DFT results

Task: estimate the DFT-PBEsol result for the band of the C-C stretch of CH bonded to two C and Ru (mixed with the bend of CH bonded to two C and Ru; C-C stretch of CH2 bonded to two C; the higher in wavenumber of 2 such; one mode per cell) at the reacting site after the step O-H* + Ru(EtCp)2 → O-Ru(EtCp)* + EtCpH on hydroxylated α-Al₂O₃(0001) slab bearing 15.3 bridging OH per square nanometer of surface (in-plane cell area of 1.4 nm²) (remark: the product may have lower forms).
Answer: mean internuclear distance r of the bonds taking part in the stretch 1.442 angstrom